DFT results

crystal, functional, remark, Schottky barrier height for electrons [eV], Schottky barrier height for holes [eV]
P-3m1 ZrTe2(0001) on P-3m1 CaMg2As2(0001), r2SCAN+rVV10 with HSE06 band edges, this method failed a lab check: a barrier's change between two metals on one substrate, 1.84, 0.01
tetragonal HfSiS (001) contact on monoclinic Al2O3 (100), r2SCAN+rVV10 with HSE06 band edges, this method failed a lab check: a barrier's change between two metals on one substrate, 3.57, 3.06